Simulation summary

Task: estimate the RPBE on rescaled r²SCAN geometries result for the Ru-S pair (Ru on Cu's site and S on Cu's site) in Cu [Fm-3m] (108-site supercell, 4.48 Å apart, on lattice sites 4.37 Å apart, sharing 2 host neighbours) (remark: the same calculation in r2SCAN missed its lab check on indium's pairs in Cu and Ag).
Answer: binding energy (positive if they attract) 0.061 eV

Q: What does rev-vdW-DF2 on r²SCAN+rVV10 geometries give for a single Ti atom on free-standing graphene with a V_C monovacancy, 2% biaxial tensile strain (remark: the same calculation in r2SCAN+rVV10 missed its lab check)?
A: The binding energy (at its deepest site, against the free atom, positive if bound) is 8.77 eV, the energy relative to the free atom (at the transition state for passing through) is -5.19 eV, the energy relative to an adatom on the pristine sheet (at its deepest site) is -6.79 eV and the energy relative to an adatom on the pristine sheet (at the transition state for passing through) is -3.21 eV.

Task: estimate the rev-vdW-DF2 on r²SCAN+rVV10 geometries result for lone Ti atom on a substrate-free pristine 1T-HfS2 single layer (remark: the same calculation in r2SCAN+rVV10 missed its lab check; may not be converged).
Answer: binding energy (at its deepest site, against the free atom, positive if bound) 4.70 eV and energy relative to the free atom (at the transition state for passing through) -1.87 eV

Q: What does PBEsol on rescaled r²SCAN geometries give for Ti on one Al site paired with F displaced from the center of a second, vacant Al site in cubic aluminum (Al) [Fm-3m] (separated by 2.12 Å, their lattice sites by 2.82 Å, 2 host atoms adjacent to both, 2 Al around F, 108-site supercell) (remark: the same calculation in r2SCAN missed its lab check on indium's pairs in Cu and Ag; takes r2SCAN's k-mesh correction, which is too large for this functional; may include binding to the vacancy beside F; the interaction reaches far, so further shells and periodic images may matter)?
A: The binding energy (positive if they attract) is -0.118 eV.

Task: estimate the r²SCAN+rVV10 result for 1T-HfS2 monolayer, free-standing, with adjacent upper-face and lower-face S vacancies at minimum separation and one Mn atom (remark: this method missed its lab check).
Answer: binding energy (at its deepest site, against the free atom, positive if bound) 2.94 eV, energy relative to the free atom (at the transition state for passing through) -1.17 eV, energy relative to bulk Mn (at its deepest site) 0.52 eV, energy relative to bulk Mn (at the transition state for passing through) 2.28 eV, energy relative to an adatom on the pristine sheet (at its deepest site) -0.62 eV and energy relative to an adatom on the pristine sheet (at the transition state for passing through) 1.15 eV

Task: estimate the r²SCAN+rVV10 result for 1T-SnS2 monolayer, free-standing, with adjacent upper-face and lower-face S vacancies at minimum separation and one Co atom (remark: this method missed its lab check).
Answer: binding energy (at its deepest site, against the free atom, positive if bound) 4.48 eV, energy relative to the free atom (at the transition state for passing through) -2.92 eV, energy relative to bulk Co (at its deepest site) 0.42 eV, energy relative to bulk Co (at the transition state for passing through) 1.98 eV, energy relative to an adatom on the pristine sheet (at its deepest site) -0.50 eV and energy relative to an adatom on the pristine sheet (at the transition state for passing through) 1.06 eV

Q: What does RPBE on r²SCAN+rVV10 geometries give for one Ti adatom on unsupported monolayer 1H-MoS2 with both S sites of one vertical column occupied by O (remark: the same calculation in r2SCAN+rVV10 missed its lab check; a lower state that displaces an atom of the sheet isn't counted)?
A: The binding energy (at its deepest site, against the free atom, positive if bound) is 3.02 eV and the energy relative to an adatom on the pristine sheet (at its deepest site) is -0.94 eV.

Task: estimate the rev-vdW-DF2 on r²SCAN+rVV10 geometries result for an Cd adatom on suspended graphene with a double vacancy in which 4 of the edge carbons are substituted by N (remark: the same calculation in r2SCAN+rVV10 missed its lab check).
Answer: binding energy (at its deepest site, against the free atom, positive if bound) 1.53 eV, energy relative to the free atom (at the transition state for passing through) -0.73 eV, energy relative to an adatom on the pristine sheet (at its deepest site) -1.39 eV and energy relative to an adatom on the pristine sheet (at the transition state for passing through) -0.59 eV

Task: estimate the rev-vdW-DF2 on r²SCAN+rVV10 geometries result for one Ru atom on a free-standing octahedral (1T) HfSe2 monolayer missing one Se atom from its upper face (remark: the same calculation in r2SCAN+rVV10 missed its lab check; may not be converged).
Answer: binding energy (at its deepest site, against the free atom, positive if bound) 5.78 eV, energy relative to the free atom (at the transition state for passing through) -4.61 eV, energy relative to an adatom on the pristine sheet (at its deepest site) -0.92 eV and energy relative to an adatom on the pristine sheet (at the transition state for passing through) 0.26 eV

Task: estimate the HSE06+rVV10 on r²SCAN+rVV10 geometries result for one Na atom on a free-standing trigonal-prismatic (1H) MoS2 monolayer missing two adjacent S atoms from its upper face (remark: the same calculation in r2SCAN+rVV10 missed its lab check).
Answer: binding energy (at its deepest site, against the free atom, positive if bound) 2.62 eV, energy relative to the free atom (at the transition state for passing through) 3.98 eV, energy relative to an adatom on the pristine sheet (at its deepest site) -1.15 eV and energy relative to an adatom on the pristine sheet (at the transition state for passing through) 5.44 eV

Task: estimate the RPBE on r²SCAN+rVV10 geometries result for one Mo atom on free-standing pristine monolayer 1H-MoS2, at 6% biaxial tension (remark: the same calculation in r2SCAN+rVV10 missed its lab check).
Answer: binding energy (at its deepest site, against the free atom, positive if bound) 3.39 eV

Q: What does RPBE on r²SCAN+rVV10 geometries give for Ag on free-standing pristine graphene under +6% biaxial strain (tensile) (remark: the same calculation in r2SCAN+rVV10 missed its lab check)?
A: The binding energy (at its deepest site, against the free atom, positive if bound) is -0.24 eV and the energy relative to the free atom (at the transition state for passing through) is 9.33 eV.

Task: estimate the RPBE on r²SCAN+rVV10 geometries result for one Co atom on free-standing graphene with a Stone-Wales defect (remark: the same calculation in r2SCAN+rVV10 missed its lab check).
Answer: binding energy (at its deepest site, against the free atom, positive if bound) 0.93 eV, energy relative to the free atom (at the transition state for passing through) 1.62 eV, energy relative to an adatom on the pristine sheet (at its deepest site) -0.80 eV and energy relative to an adatom on the pristine sheet (at the transition state for passing through) 1.76 eV

Q: What does rev-vdW-DF2 on r²SCAN+rVV10 geometries give for one Sc atom adsorbed on free-standing monolayer h-BN with a six-atom (one-ring) hole whose 6 rim atoms are each capped by one H (remark: the same calculation in r2SCAN+rVV10 missed its lab check)?
A: The binding energy (at its deepest site, against the free atom, positive if bound) is 0.78 eV, the energy relative to the free atom (at the transition state for passing through) is -0.28 eV, the energy relative to an adatom on the pristine sheet (at its deepest site) is -0.25 eV and the energy relative to an adatom on the pristine sheet (at the transition state for passing through) is 0.26 eV.

Task: estimate the RPBE on r²SCAN+rVV10 geometries result for Ga/1H-MoS2 monolayer with one upper-face S monovacancy (one Ga atom, no substrate) (remark: the same calculation in r2SCAN+rVV10 missed its lab check).
Answer: binding energy (at its deepest site, against the free atom, positive if bound) 1.84 eV, energy relative to the free atom (at the transition state for passing through) 3.43 eV, energy relative to an adatom on the pristine sheet (at its deepest site) -1.09 eV and energy relative to an adatom on the pristine sheet (at the transition state for passing through) 4.19 eV

Task: estimate the RPBE on r²SCAN+rVV10 geometries result for Ga single atom on pristine 1H-phase MoSe2 monolayer, free-standing (remark: the same calculation in r2SCAN+rVV10 missed its lab check).
Answer: binding energy (at its deepest site, against the free atom, positive if bound) 0.58 eV and energy relative to the free atom (at the transition state for passing through) 2.95 eV